When Cs(110) on a cubic GaN(110) substrate is calculated with r2SCAN+rVV10 (remark: this method failed a lab check: work of separation), the W_sep is 0.618 J/m².